Crystal, System, Theory, Remark, "Segregation energy from the fifth atomic layer to the top atomic layer, with that site's H gone to the gas as ½ H2 (negative if favourable) [eV]"
4H-SiC(000-1):H surface, "neutral O atom on C's site, 0.98 nm² supercell", rev-vdW-DF2//r²SCAN+rVV10, "r2SCAN+rVV10 missed its lab check; a state is metallic, and so sensitive to the k-mesh; includes a rearrangement of the surface", -1.39